First-principles data

* Si• dangling bond, back-bonded to C, C and O, near the SiO2/3C-SiC(001) interface, 0.8 Å into the 3C-SiC from interface 1, total charge 0, reaction: Si• + H2 → Si-H + H: RPBE (remark: one path at one site in one model; the reactants have a lower arrangement; the same calculation in HSE06 missed its lab check) initial-state energy relative to the isolated neutral dangling bond and gas-phase H2 1.01 eV
* N dangling bond (backed by two Si) near the interface of Si3N4 on GaN(1-100), 3.4 Å into the amorphous Si3N4 from interface 2, total charge 0, reaction: N• + H2 → N-H + H: RPBE (remark: one path at one site in one model; the released atom ends up bonded, not free; not checked against measurements) initial-state energy relative to the isolated neutral dangling bond and gas-phase H2 0.88 eV
* a Ge dangling bond (backed by three Ge) near the interface of GeO2 on Ge(110), 0.9 Å into the Ge from interface 1, total charge 0, reaction: Ge• + H2 → Ge-H + H: r²SCAN+rVV10 (remark: one path at one site in one model; the released atom ends up bonded, not free; may include a change elsewhere in the stack; not checked against measurements) initial-state energy relative to the isolated neutral dangling bond and gas-phase H2 -0.05 eV, saddle-point energy relative to the neutral dangling bond and H2 at infinite separation 0.72 eV, final-state energy relative to the isolated neutral dangling bond and gas-phase H2 0.07 eV